First-principles data

Formula & Functional & Remark & Separated-electrode WF [eV] & Unrelaxed Wad [J/m^2] \\
\hline
Ni3Zn on amorphous HfSiO4 & DFT (r2SCAN) & a learned potential made the glass & 4.233 & 0.812 \\